DFT results

At the HSEsol level, a neutral scandium-on-silver antisite in AgIrScZr (space group F-43m, no. 216) (32-atom cell) shows a density of states within about 0.4 eV of the Fermi level of 0.618 states/eV per atom.
According to HSE06, a neutral vacancy on the lanthanum sublattice in LaNiO$_{3}$ (space group Imma, no. 74) (40-atom cell) has a density of states within about 0.4 eV of the Fermi level of 0.096 states/eV per atom, a spin polarisation near the Fermi level of 99.94 %, a net spin moment of the cell of 5 μB and a largest spin moment on one atom of 1.113 μB.
According to LDA+U, In$_{2}$NiO$_{6}$Sn (space group R3, no. 146) has a largest spin moment on one atom of 1.690 μB.
According to MACE-MPA-0 (machine-learned potential), half-Heusler TiNiGe (space group F-43m) has a lowest optical phonon at the zone centre (negative if imaginary) of 219.0 cm⁻¹.